{"formula": "polar Pca2₁ Hf0.5Zr0.5O2 containing Er on 6.25% of cation sites together with compensating O-site vacancies on 1.56% of O sites", "case": "ε = -2% (biaxial), (001) film, Hf15Zr15Er2O63 SQS supercell, uniform P reversal, oxygen moving across the cation planes via a Pbcm structure", "xc": "DFT (LDA)", "remark": "not checked against measurements", "polarization switching barrier [meV per formula unit]": 131.7, "end-point energy difference of the switching path (final minus initial) at fixed dopant arrangement [meV per formula unit]": 2.3, "spontaneous polarization Ps (half the switched charge along c) [μC/cm²]": 66.9}
{"formula": "Al0.75Sc0.25N:As (wurtzite, 2.08% of anion sites substituted)", "case": "zero stress, one Al36Sc12N47As SQS supercell, coherent switching path through the planar layered-hexagonal structure", "xc": "DFT-r2SCAN", "remark": "not checked against measurements", "polarization switching barrier [meV per formula unit]": 173.6, "end-point energy difference of the switching path (final minus initial) at fixed dopant arrangement [meV per formula unit]": 16.3, "spontaneous polarization Ps (half the switched charge along c) [μC/cm²]": 113.5}
{"formula": "polar orthorhombic (Pca21) Hf0.75Zr0.25O2 with Ga on 12.5% of the cation sites and compensating vacancies on 3.12% of the O sites", "case": "stress-free, one quasi-random Hf21Zr7Ga4O62 cell, lowest unconstrained path found for polarization reversal in 32 formula units", "xc": "HSE06 on r2SCAN+rVV10 geometries", "remark": "not checked against measurements", "polarization switching barrier [meV per formula unit]": 50.7}
{"formula": "polar Pca2₁ HfO2 containing Lu on 6.25% of cation sites together with compensating O-site vacancies on 1.56% of O sites", "case": "-2% biaxially strained (111) film, disorder represented by a single Hf30Lu2O63 SQS, concerted polarization flip along the tetragonal pathway", "xc": "DFT-r2SCAN", "remark": "not checked against measurements", "polarization switching barrier [meV per formula unit]": 51.4, "end-point energy difference of the switching path (final minus initial) at fixed dopant arrangement [meV per formula unit]": 12.3, "spontaneous polarization Ps (half the switched charge along c) [μC/cm²]": 51.2}
{"formula": "polar Pca2₁ Hf0.5Zr0.5O2 containing Lu on 6.25% of cation sites together with compensating O-site vacancies on 1.56% of O sites", "case": "0% biaxially strained (111) film, disorder represented by a single Hf15Zr15Lu2O63 SQS, concerted polarization flip along the tetragonal pathway", "xc": "HSE06 on r2SCAN+rVV10 geometries", "remark": "not checked against measurements; probably an upper bound", "polarization switching barrier [meV per formula unit]": 46.8}
{"formula": "wurtzite GaN with Mg on 16.7% of the cation sites and Si on 16.7% of the cation sites", "case": "(0001) film at -2% biaxial strain, one quasi-random Ga32Mg8Si8N48 cell, uniform polarization reversal through the layered hexagonal structure", "xc": "DFT-r2SCAN", "remark": "not checked against measurements", "polarization switching barrier [meV per formula unit]": 605.0, "end-point energy difference of the switching path (final minus initial) at fixed dopant arrangement [meV per formula unit]": 2.7, "spontaneous polarization Ps (half the switched charge along c) [μC/cm²]": 142.3}
{"formula": "polar orthorhombic (Pca21) Hf0.5Zr0.5O2 with N on 3.12% of the anion sites and compensating vacancies on 1.56% of the O sites", "case": "(111) epitaxial film, biaxial strain of 0%, alloy modelled by one Hf16Zr16O61N2 SQS, spatially uniform switching where the spacer layers turn polar and the polar layers turn into spacers", "xc": "DFT-PBEsol", "remark": "not checked against measurements", "polarization switching barrier [meV per formula unit]": 62.6, "end-point energy difference of the switching path (final minus initial) at fixed dopant arrangement [meV per formula unit]": 35.6, "spontaneous polarization Ps (half the switched charge along c) [μC/cm²]": 51.8}
{"formula": "polar Pca2₁ ZrO2 containing Ca on 6.25% of cation sites together with compensating O-site vacancies on 3.12% of O sites", "case": "ε = 0% (biaxial), (001) film, Zr30Ca2O62 SQS supercell, uniform P reversal, oxygen moving across the cation planes via a Pbcm structure", "xc": "DFT-r2SCAN", "remark": "not checked against measurements; the polar phase is strongly distorted", "polarization switching barrier [meV per formula unit]": 168.4, "end-point energy difference of the switching path (final minus initial) at fixed dopant arrangement [meV per formula unit]": 9.6, "spontaneous polarization Ps (half the switched charge along c) [μC/cm²]": 76.9}